Simulation summary

orthorhombic CaLaIrZn [Amm2]; r2SCAN+SOC; formation energy from the elements: -0.52 eV/atom
monoclinic ordered Ba0.5Ca0.5N6 [Pm]; DFT-PBEsol; formation energy from the elements: -0.22 eV/atom
trigonal PbCd2SeTe2 [P3m1]; r2SCAN+rVV10; formation energy from the elements: -0.50 eV/atom
monoclinic SrMgAg2AlIn [C2/m]; hybrid DFT (HSE06); formation energy from the elements: -0.26 eV/atom
rhombohedral Bi6WO12 [R-3]; r2SCAN+D3(BJ); formation energy from the elements: -1.57 eV/atom
tetragonal Hf2NbGa [P4/mmm]; rSCAN; formation energy from the elements: -0.27 eV/atom
tetragonal Ti4Cu [I4/m]; r2SCAN+rVV10; formation energy from the elements: 0.01 eV/atom
hexagonal HfAgGe [P-6m2]; mBEEF; formation energy from the elements: -0.25 eV/atom
tetragonal SrAg2Sn2 [I4/mmm]; hybrid DFT (HSE06) (remark: doubtful: it includes the strain energy of another functional's geometry); formation energy from the elements: -0.37 eV/atom
monoclinic ordered Cd0.4Hg0.4Zn0.2Se [Cm]; DFT (LDA); formation energy from the elements: -0.40 eV/atom
Ba2S3 [P-1]; TM; formation energy from the elements: -1.75 eV/atom
orthorhombic PtO2F [C2221]; vdW-DF-C09 (remark: doubtful: it relaxed to a cell whose proportions differ from the given one's by over 8%); formation energy from the elements: -0.63 eV/atom